Simulation summary

[HSE06 on r2SCAN geometries] amorphous Ga-Zn oxide (Ga:Zn = 5:1), Ga atom (bonded to 5 O; 3.78 Å from the defect) at an O vacancy holding one H (charge -1; as H on metal; the missing O was bonded to 3 Ga; nearest metals Ga at 1.9 Å, Ga at 2.0 Å, Ga at 2.5 Å, Ga at 2.9 Å and Zn at 3.0 Å) (remark: such values missed their lab check; a learned potential made the glass; metals trap two of the electrons; includes a lasting rearrangement of the glass; the sign means little, as η is near 1): C_Q (e²qQ/h) of ⁷¹Ga = 15.4 MHz